Calculated properties

| compound | space group | system | method | remark | work function [eV] |
|---|---|---|---|---|---|
| SnAuYCa(110) slab | F-43m | film thickness 7.8 Å | r2SCAN+SOC | - | 3.42 |
| AgAuPdLa(11-20) slab | R3m | film thickness 4.6 Å | DFT-HSE06 | doubtful | 4.05 |
| Mo4W4Nb3 | - | (100) surface slab, ~14 Å thick, indexed on the ordered crystal's axes, outermost W replaced by Co | DFT-PBEsol | - | 4.65 |
| GaNi5Ir2(110) slab | Fmmm | film thickness 4.2 Å | DFT-HSE06 | doubtful | 4.59 |
| SnInAu2 | - | (11-20) surface slab, ~8 Å thick, indexed on the ordered crystal's axes, outermost In replaced by Al | DFT-r2SCAN | - | 4.62 |
| In3AgAu2Ca3(10-10) slab | P-62m | film thickness 6.8 Å | r2SCAN+SOC | - | 3.05 |
| La2BaSe3(10-10) slab | P-3m1 | film thickness 7.5 Å | DFT-r2SCAN | - | 3.27 |
| ZrYGe(100) slab | I4/mmm | film thickness 8.2 Å | DFT-PBEsol | - | 3.41 |
| Co7Ti2 | - | (001) surface slab, approximately 12 Å thick, with Ir on the outermost Co sites | DFT-PBEsol | - | 5.46 |
| Pt3Co | - | (111) surface slab, approximately 11 Å thick, with Fe on the outermost Co sites | DFT-r2SCAN | - | 5.36 |
| WRu3CoSi5 | P4mm | (110) surface, 4.1 Å film | DFT-r2SCAN | - | 4.84 |
| GaRh3Sc2(10-10) slab | P-3m1 | film thickness 3.8 Å | vdW-DF2 | - | 3.75 |
| Cu2NiCo(11-20) slab | R3m | film thickness 5.0 Å | DFT-r2SCAN | - | 4.36 |
| Mg4Pd3Au | R-3m | (11-20) surface, 9.0 Å film | DFT-HSE06 | - | 4.07 |
| Ta2CrS6 | C2/m | sheet, 2 layers | HSE06+D3(BJ) | - | 5.28 |
| PtRh4Ti5(101) slab | P4/mmm | film thickness 8.6 Å | DFT-PBEsol | - | 3.99 |
| TaNb2VO8(010) slab | Imm2 | film thickness 10.2 Å | DFT-r2SCAN | not the ground state | 3.98 |
| ZnAgNiLa2(010) slab | P2_1/m | film thickness 4.5 Å | HISS+SOC | - | 2.85 |
| Fe2LaPN(100) slab | Cmcm | film thickness 7.5 Å | DFT-HSE06 | - | 3.31 |
| IrRhZn4Si2 | P-6m2 | (11-20) surface, 6.0 Å film | HISS | doubtful: the cell's symmetry or starting geometry may have kept it from a lower structure | 4.85 |
| Sn2SrGe2 | - | (11-20) surface slab, ≈10-Å-thick layer, indices in the ordered crystal's lattice basis | DFT (LDA) | - | 4.02 |
| Mo2Ti3 | - | (0001) surface slab, around 9 Å thick, {111} surface in the parent cubic setting | HSE12s | - | 3.60 |
| PtMg2Sr(11-20) slab | R3m | film thickness 13.8 Å | DFT-HSE06 | - | 3.06 |
| Ag4Cu | - | (001) film, about 9 Å thick ({111} on the underlying cubic axes), with Au for the outermost Ag | DFT-r2SCAN | - | 4.96 |
| Heusler SnCuRh2(110) slab | Fm-3m | film thickness 4.3 Å | r2SCAN+SOC | - | 4.78 |
| NiPt2Fe3(110) slab | P4/mmm | film thickness 7.5 Å | DFT (LDA) | - | 4.88 |
| Zr2AuAg | I4/mmm | (100) surface, 10.6 Å film | optB88-vdW | - | 4.04 |
| Mo2WV2(10-11) slab | R-3m | film thickness 3.6 Å | DFT-PBEsol | - | 3.84 |
| Pt2Fe(001) slab | I4/mmm | film thickness 11.3 Å | DFT-HSE06 | doubtful | 5.15 |
| In2Pd4Ti3(0001) slab | P-3m1 | film thickness 8.5 Å | DFT-r2SCAN | - | 3.70 |
| Al2MnCr | - | (110) surface slab, thickness ≈ 10 Å | DFT-HSE06 | - | 4.62 |
| RuNi4Al5 | P4/mmm | (101) surface, 11.4 Å film | r2SCAN+rVV10 | - | 4.46 |